Simulation summary

Task: estimate the transition-state theory on HSE06-D3(BJ)//r2SCAN+rVV10 result for the reaction Si-O-H* + GaMe3 → Si-O-GaMe2* + CH4 (next cycle's ligand exchange; following O-H* + SiCl4 → O-SiCl3* + HCl and then O-SiCl3* + H2O → O-SiCl2(OH)* + HCl and then O-SiCl2(OH)* + H2O → O-SiCl(OH)2* + HCl and then O-SiCl(OH)2* + H2O → O-Si(OH)3* + HCl; the grafted Si is bonded to one O of the surface) on SiO2(101) (α-cristobalite, 4.9 single silanols/nm²) (1.63 nm² cell) (remark: r2SCAN+rVV10 missed its lab check on barriers).
Answer: log10 reaction rate (s⁻¹ per free site, from the gas, 1 Torr, 100 °C) 1.5, log10 reaction rate (s⁻¹ per free site, from the gas, 1 Torr, 200 °C) 1.3, log10 reaction rate (s⁻¹ per free site, from the gas, 1 Torr, 300 °C) 1.2, log10 reaction rate (s⁻¹ per free site, from the gas, 1 Torr, 400 °C) 1.1, log10 k for the surface reaction of the adsorbed reactant (k in s⁻¹, 100 °C) 3.6 and log10 k for the surface reaction of the adsorbed reactant (k in s⁻¹, 200 °C) 5.6